1. acid hydrolysis of the In–P bond in the InP cluster model In(OH)₂(H₂O)-PH₂ by aqueous H₃O⁺, without additional explicit water molecules, etchant 1 mol L⁻¹, hydrolysis route: LC-ωPBE-D3(BJ)/SMD//B3LYP-D4 (remark: this method missed its lab check; includes the metal's uptake of water; the metal may hold too few waters; with so few waters the separated reactants lie too high, so the etchant seems too reactive) free energy of the pre-reaction complex with respect to the isolated reactants at 25 °C -93.4 kJ mol⁻¹, ΔG_TS1 relative to infinitely separated reactants (transfer of 2 H), 25 °C 4.6 kJ mol⁻¹, Gibbs energy of the reaction intermediate referenced to the infinitely separated reactants (bond still intact, nothing newly coordinated to the metal except water, 25 °C) -66.9 kJ mol⁻¹, Gibbs free energy change from the separated reactants to the product complex at 25 °C -31.2 kJ mol⁻¹
2. Si-Si oxidation in Si(OH)₃-Si(SiH₃)(GeH₃)₂ (SiGe model cluster) by H₂O₂(aq), explicit solvation by 3 extra waters, 1 molar etchant, oxidation in more than one elementary step: ωB97M-V/C-PCM//B3LYP-D4 (remark: this method missed its lab check) free energy of the pre-reaction complex with respect to the isolated reactants at 25 °C 19.8 kJ mol⁻¹, free energy of TS1 (Si–O formation with H transfer) relative to the isolated reactants at 25 °C 80.4 kJ mol⁻¹, free energy of the adduct intermediate relative to the isolated reactants at 25 °C 82.2 kJ mol⁻¹, Gibbs free energy of TS2 (Si–O bond formation, Si–Si and O–O bond cleavage, 2 H transfers) relative to the separated reactants at 25 °C 100.2 kJ mol⁻¹, Gibbs free energy change from the separated reactants to the product complex at 25 °C -498.9 kJ mol⁻¹
3. the aqueous cleavage of the Si-O bond of Si(CH3)(OH)2-OSiH3 (a cluster model of a low-k organosilicate) by two HF, 3 further explicit waters, etchant at 1 mol/L, its parts already together, associative path: ωB97M-V/SMD//B3LYP-D4 (remark: this method missed its lab check) free energy of the pre-reaction complex with respect to the isolated reactants at 25 °C 22.9 kJ mol⁻¹
4. aqueous oxidation of the Ge-Si bond of GeH2-Si on an edge of a ten-atom cage cut from silicon and capped with H, as on a (100) face, with Si elsewhere (a cluster model of SiGe) by H2O2, explicit solvation by 3 extra waters, 1 molar etchant, oxidation in more than one elementary step: LC-ωPBE-D3(BJ)/SMD//B3LYP-D4 (remark: this method missed its lab check) free energy of the pre-reaction complex with respect to the isolated reactants at 25 °C 25.5 kJ mol⁻¹, ΔG(INT) vs. separated reactants (bond intact, 25 °C) 109.5 kJ mol⁻¹, Gibbs energy of the second transition state relative to the separated reactants (Ge-O forms, Ge-Si breaks, O-O breaks and H transfer, 25 °C) 157.5 kJ/mol, Gibbs free energy change from the separated reactants to the product complex at 25 °C -367.4 kJ mol⁻¹
5. the aqueous cleavage of the Si-Sb bond of SiF3-SbH2 (a cluster model of antimony-doped silicon) by OH⁻, 3 further explicit waters, etchant at 1 mol/L, associative path: LC-ωPBE-D3(BJ)/SMD//B3LYP-D4 (remark: this method missed its lab check) free energy of the pre-reaction complex with respect to the isolated reactants at 25 °C 35.3 kJ mol⁻¹, relative free energy ΔG of the adduct IM1 at 25 °C (separated reactants taken as zero) -63.1 kJ mol⁻¹, relative free energy of TS2 at 25 °C (Si-Sb cleavage, separated reactants taken as zero) -20.8 kJ mol⁻¹, ΔG(IM2) relative to isolated reactants (bond cleaved, new group on central atom, T = 25 °C) -44.0 kJ mol⁻¹, G_rel of intermediate 3 (bond cleaved, new substituent on the central atom, 25 °C, zero at isolated reactants) -28.6 kJ mol⁻¹, Gibbs free energy of the fourth transition state (H transfer) relative to the separated reactants at 25 °C -19.0 kJ mol⁻¹
6. Si–N scission reaction between F⁻ and a water-solvated silicon nitride cluster (Si(NH₂)₃-NH₂), A-type (associative) path, +1 explicit H2O, 1 M etchant: r²SCAN-D4/SMD//B3LYP-D4 (remark: this method missed its lab check; with so few waters the separated reactants lie too high, so the etchant seems too reactive) free energy of the pre-reaction complex with respect to the isolated reactants at 25 °C 14.1 kJ mol⁻¹, G(TS1) − G(separated reactants) for Si–F formation at 25 °C 45.4 kJ mol⁻¹, relative free energy ΔG of the adduct IM1 at 25 °C (separated reactants taken as zero) 21.6 kJ mol⁻¹, G(TS2) − G(separated reactants) for H transfer at 25 °C 17.6 kJ mol⁻¹, ΔG of the second intermediate vs. separated reactants (adduct, 25 °C) 21.2 kJ mol⁻¹, Gibbs free energy of TS3 (Si-N bond cleavage) relative to the separated reactants at 25 °C 54.2 kJ mol⁻¹
7. aqueous cleavage of the Ge-Ge bond of GeH3-GeH3 (a cluster model of germanium) by OH⁻ with N(CH3)4⁺, microsolvated by 3 additional H2O, c(preassociated etchant) = 1 mol/L, direct path without an adduct: LC-ωPBE-D3(BJ)/SMD//B3LYP-D4 (remark: this method missed its lab check) free energy of the pre-reaction complex with respect to the isolated reactants at 25 °C 20.7 kJ mol⁻¹, free energy of the first transition state (Ge–O bond formation, Ge–Ge bond breaking and hydrogen transfer) with respect to the isolated reactants at 25 °C 104.0 kJ mol⁻¹, G_rel of the intermediate after bond scission and attachment of a new group to the center (25 °C, reference: separated reactants) 86.5 kJ mol⁻¹, Gibbs free energy change from the separated reactants to the product complex at 25 °C 27.4 kJ mol⁻¹
8. aqueous oxidation of the Si-H bond of SiH-H on an edge of a ten-atom cage cut from silicon and capped with H, as on a (100) face (a cluster model of silicon) by H2SO5, 1 mol dm⁻³ preassociated etchant, 3 further water molecules treated explicitly, oxidation in one elementary step: ωB97M-V/C-PCM//B3LYP-D4 (remark: this method missed its lab check) free energy of the pre-reaction complex with respect to the isolated reactants at 25 °C 36.4 kJ mol⁻¹, Gibbs free energy change from the separated reactants to the product complex at 25 °C -397.8 kJ mol⁻¹
9. the aqueous cleavage of the Si-N bond of Si(NHSiH3)F2-NHSiH3 (a cluster model of silicon nitride) by H3PO4 with H3O⁺, 3 further explicit waters, etchant at 1 mol/L, its parts already together, associative path: ωB97M-V/SMD//B3LYP-D4 (remark: this method missed its lab check) free energy of the pre-reaction complex with respect to the isolated reactants at 25 °C 37.4 kJ mol⁻¹, G(TS1) − G(separated reactants) for Si–O formation at 25 °C 50.6 kJ mol⁻¹, relative free energy ΔG of the adduct IM1 at 25 °C (separated reactants taken as zero) 13.8 kJ mol⁻¹, ΔG of the second intermediate vs. separated reactants (adduct, 25 °C) -2.8 kJ mol⁻¹, Gibbs free energy change from the separated reactants to the product complex at 25 °C -41.6 kJ mol⁻¹
10. water-induced Y–O bond scission in aqueous Y(OH)₂(H₂O)-OY(OH)₂(H₂O) (a molecular model of Y₂O₃), neat H₂O, hydrolytic route, 3 added explicit H₂O: LC-ωPBE-D3(BJ)/SMD//B3LYP-D4 (remark: this method missed its lab check; includes the metal's uptake of water; the metal may hold too few waters; forms with a further bridge, which can be much lower, were left out) free energy of the pre-reaction complex with respect to the isolated reactants at 25 °C -66.5 kJ mol⁻¹, G(TS) − ΣG(isolated reactants) for Y–O bond cleavage at 25 °C -30.2 kJ mol⁻¹, Gibbs free energy change from the separated reactants to the product complex at 25 °C -40.4 kJ mol⁻¹
11. the aqueous oxidation of the Si-Si bond of SiH(OH)-Si on an edge of a ten-atom cage cut from silicon and capped with H, as on a (100) face (a cluster model of silicon) by H2O2 with HCl, 3 further explicit waters, etchant at 1 mol/L, its parts already together, multistep oxidation: PBE0-D3(BJ)/SMD//B3LYP-D4 (remark: this method missed its lab check) free energy of the pre-reaction complex with respect to the isolated reactants at 25 °C 12.8 kJ mol⁻¹, free energy of the adduct intermediate relative to the isolated reactants at 25 °C 55.9 kJ mol⁻¹, Gibbs free energy of TS2 (Si–O bond formation, Si–Si and O–O bond cleavage, 2 H transfers) relative to the separated reactants at 25 °C 94.8 kJ mol⁻¹, Gibbs free energy change from the separated reactants to the product complex at 25 °C -474.8 kJ mol⁻¹
12. aqueous-phase oxidation of SiH₂(GeH₃)-GeH₃ (a model cluster for SiGe) with Cl₂ at the Si-Ge bond, one-step oxidation pathway at c_etchant = 1 M, model with 3 additional explicit H₂O: PBE0-D3(BJ)/SMD//B3LYP-D4 (remark: this method missed its lab check) free energy of the pre-reaction complex with respect to the isolated reactants at 25 °C 26.1 kJ mol⁻¹, Gibbs free energy of the transition state (Si–Cl and Ge–Cl formation, Si–Ge and Cl–Cl cleavage) relative to the separated reactants at 25 °C 77.9 kJ mol⁻¹, Gibbs free energy change from the separated reactants to the product complex at 25 °C -305.4 kJ mol⁻¹
13. breaking of the Si-N bond by OH⁻(aq) in SiN_x modeled as the cluster Si(NH₂)₃-NH₂, A-type (associative) path, +1 explicit H2O, 1 M etchant: ωB97M-V/SMD//B3LYP-D4 (remark: this method missed its lab check; a structure keeps a stray imaginary mode; with so few waters the separated reactants lie too high, so the etchant seems too reactive) free energy of the pre-reaction complex with respect to the isolated reactants at 25 °C 22.4 kJ mol⁻¹
14. hydrolysis of Si(OH)₃–N(CH₃)SiH₃ (a cluster mimicking SiCN) at the Si–N bond promoted by H₃PO₄(aq), 3 extra explicit H2O, [etchant] = 1 M, associative pathway: PBE0-D3(BJ)/SMD//B3LYP-D4 (remark: this method missed its lab check) free energy of the pre-reaction complex with respect to the isolated reactants at 25 °C 5.8 kJ mol⁻¹, G(TS1) − G(separated reactants) for Si–O formation at 25 °C 33.9 kJ mol⁻¹, relative free energy ΔG of the adduct IM1 at 25 °C (separated reactants taken as zero) 22.6 kJ mol⁻¹, ΔG of the second intermediate vs. separated reactants (adduct, 25 °C) 20.9 kJ mol⁻¹, Gibbs free energy change from the separated reactants to the product complex at 25 °C -57.7 kJ mol⁻¹
15. aqueous H₃PO₄ etching step breaking the Si-O bond of Si(CH₂Cl)(CH₃)₂-OSiH₃ (silylated oxide or low-k film cluster model), 3 additional explicit water molecules, 1 M etchant, direct pathway without adduct formation: LC-ωPBE-D3(BJ)/SMD//B3LYP-D4 (remark: this method missed its lab check) free energy of the pre-reaction complex with respect to the isolated reactants at 25 °C 29.6 kJ mol⁻¹, free energy of activation (ΔG‡) measured from the separate reactants for replacing one Si-O bond by a new Si-O bond with 3 hydrogen transfers at 25 °C 102.9 kJ mol⁻¹, Gibbs free energy change from the separated reactants to the product complex at 25 °C 16.9 kJ mol⁻¹
16. the aqueous oxidation of the Si-Si bond of SiH(SiH3)F-SiH3 (a cluster model of silicon) by ClO⁻, 3 further explicit waters, etchant at 1 mol/L, multistep oxidation: DLPNO-CCSD(T)/CBS//B3LYP-D4 plus ωB97M-V/SMD solvation (remark: this method missed its lab check) free energy of the pre-reaction complex with respect to the isolated reactants at 25 °C 27.3 kJ mol⁻¹, free energy of the adduct intermediate relative to the isolated reactants at 25 °C 1.9 kJ mol⁻¹, Gibbs energy of the second transition state relative to the separated reactants (Si-O forms, Si-Si breaks and O-Cl breaks, 25 °C) 31.8 kJ/mol, Gibbs free energy change from the separated reactants to the product complex at 25 °C -491.0 kJ mol⁻¹